Compound & System & Functional & Remark & Result \\
\hline
reaction ScCp3* → Sc(cyclo[CCHCHCHCH])Cp2* + H* on Al/Sc-terminated Al3Sc(111) precovered with 6.9 CH3 per nm² & in-plane cell area 2.03 nm² & r²SCAN+rVV10//rev-vdW-DF2 & the same calculation in rev-vdW-DF2 missed its lab check on clean surfaces' barriers; the surface itself rearranges; the layer rearranges into a higher form than its reference, and a lower one may exist & activation energy from the adsorbed reactant 1.30 eV; Ea,app (from the gas-phase reactant) 0.67 eV \\
amorphous In-Ga-Zn oxide (In:Ga:Zn = 5:1:6) & Zn atom (bonded to 4 O; 3.55 Å from the defect) at an O vacancy (charge 0; the missing O was bonded to 1 In and 2 Zn; nearest metals In at 1.3 Å, Zn at 1.7 Å, Zn at 2.7 Å, Zn at 2.8 Å and Zn at 3.2 Å) & HSE06 on r²SCAN geometries & such values missed their lab check; a learned potential made the glass; includes a lasting rearrangement of the glass & ⁶⁷Zn NMR quadrupolar coupling parameter C_Q 25.3 MHz \\